DFT results

- K<sub>2</sub>CuAsCl<sub>6</sub> in Fm-3m, no. 225: revPBE (remark: doubtful: it includes the strain energy of another functional's geometry) formation energy -1.0 eV/atom
- Ba<sub>2</sub>OTe in R-3m, no. 166: SevenNet-0 (machine-learned potential) (remark: without LO-TO splitting) highest-frequency Γ mode without LO–TO splitting 203 cm⁻¹
- In<sub>7</sub>P<sub>3</sub>Sb<sub>4</sub> in Imm2, no. 44: PET-OMat-S (machine-learned potential) V/N 32 Å³/atom
- TaNbO<sub>5</sub> in P2/m, no. 10: MACE-MPA-0 (machine-learned potential) (remark: doubtful: it relaxed to a cell whose proportions differ from the given one's by over 8%) V/N 18 Å³/atom